Calculated properties

DFT-r2SCAN run on SrAu2F8 (space group I-4) finished: volume = 15 Å³/atom
DFT-r2SCAN run on AgRu(PO4)2 (space group C2/m) finished: field gradient Vzz (Ag) = -2.85 ×10²¹ V/m², field gradient's asymmetry (Ag) = 0.41, field gradient Vzz (Ru) = -7.30 ×10²¹ V/m², field gradient's asymmetry (Ru) = 0.84, quadrupole coupling size (Ru) = 81.2 MHz, highest NQR line (Ru) = 22.1 MHz
DFT-r2SCAN run on YSc2SnB (space group P4/mmm) finished: calculated band gap with spin-orbit coupling = 0.00 eV
DFT-r2SCAN run on CaLaAl4 (space group F-43m) finished: bulk modulus = 65 GPa
DFT-r2SCAN run on Zr3Te (space group P4/mmm) finished: interband ε2 (3 eV) = 13, interband ε2 (5 eV) = 13
r2SCAN+rVV10 shifted to the HSE06 gap run on C8H24Br2N4 (space group P21/c) finished: refractive index at long wavelengths = 1.64, electronic permittivity = 2.69, refractive index at 589 nm = 1.66, birefringence at long wavelengths = 0.012, birefringence at 589 nm = 0.013, Abbe number = 51
r2SCAN+rVV10 run on RbK2LiCl4 (space group Cmcm) finished: mean Bader charge (Rb) = 0.87 e, mean Bader charge (K) = 0.84 e, mean Bader charge (Li) = 0.90 e, mean Bader charge (Cl) = -0.86 e
DFT-HSE06 run on Sc6Ge2SiSe3 (space group C2/m) finished: calculated band gap = 0.0 eV
r2SCAN+U shifted to the HSE06 gap run on olivine-type CaCoGeO4 finished: onset of direct absorption at 1 per μm = 4.92 eV, calculated onset above band gap = 0.92 eV, onset of direct absorption at 10 per μm = 5.69 eV, direct absorption at 589 nm = 0.00 per μm, efficiency of an ideal solar cell 0.5 μm thick by direct absorption = 0.0 %
DFT-r2SCAN run on apatite-type NaSr3Y(PO4)3F (space group P-3) finished: hole mass (in the ab plane) = 13 m_e, hole mass (along c) = 9.1 m_e
DFT-r2SCAN run on LaMg3Rh (space group P21/m) finished: states at the Fermi level = 0.45 per eV per atom
r2SCAN+rVV10 run on C17H8F3N5 (space group P-1) finished: nearest neighbours (C–H) = 1.08 Å, nearest neighbours (C–N) = 1.16 Å, nearest neighbours (N–N) = 1.33 Å, nearest neighbours (C–F) = 1.34 Å, nearest neighbours (C–C) = 1.36 Å
DFT-r2SCAN run on KLiHfO3 (space group Cmcm) finished: field gradient Vzz (K) = 3.57 ×10²¹ V/m², field gradient's asymmetry (K) = 0.36, quadrupole coupling size (K) = 5.21 MHz, highest NQR line (K) = 2.66 MHz, field gradient Vzz (Li) = -0.137 ×10²¹ V/m², field gradient's asymmetry (Li) = 0.55
DFT-r2SCAN run on Pd6Cu2Ge (space group C2/m) finished: electrons per atom (filled shells, Ge 4p) = 2.7, band centre from the Fermi level (filled shells, Ge 4p) = -4.58 eV
r2SCAN+rVV10 run on Tl3CrU3S8 (space group R-3m) finished: sizes of spin moments (with spin-orbit coupling, Cr) = 3.08 μB, sizes of spin moments (with spin-orbit coupling, U) = 2.11 μB, net spin moment (with spin-orbit coupling) = 10.62 μB per formula unit
r2SCAN+rVV10 run on AgCuGa2Te2Se2 (space group C2) finished: elastic constant (C46) = 0.2 GPa
r2SCAN+rVV10 run on CsNaTl2Br8 (space group I-4) finished: band centre from the valence band top (filled shells, Br 4p) = -1.09 eV
DFT-r2SCAN run on MgZr2Rh2 (space group Immm) finished: interband ε2 (0.5 eV) = 43, interband ε2 (0.75 eV) = 28, interband ε2 (1 eV) = 31, interband ε2 (1.25 eV) = 30, interband ε2 (1.5 eV) = 23, interband ε2 (2 eV) = 17
r2SCAN+rVV10 run on diantimony triselenide (space group P21/c) finished: mean Bader charge (Sb) = 0.95 e, mean Bader charge (Se) = -0.63 e
DFT-r2SCAN run on Sc3NiGa3Sn2 (space group P-62m) finished: states at the Fermi level = 0.59 per eV per atom
DFT-r2SCAN run on Zr2Zn2GaAl (space group P-6m2) finished: volume = 17 Å³/atom
DFT-r2SCAN run on LaMgAuZn (space group F-43m) finished: shear modulus = 16.9 GPa, Young's modulus = 46.8 GPa, Poisson ratio = 0.38, density = 7.86 g/cm³, hydrostatic bulk modulus = 67.0 GPa, universal anisotropy index = 0.19
DFT-r2SCAN run on Fe6Co2N (space group I4/mmm) finished: colour CIELAB (L*) = 78, colour CIELAB (a*) = 1, colour CIELAB (b*) = 1, colour CIELAB (C*) = 2
DFT-r2SCAN run on Hf2Ni2Al (space group Cmmm) finished: mean Bader charge (Hf) = 1.42 e, mean Bader charge (Ni) = -1.65 e, mean Bader charge (Al) = 0.46 e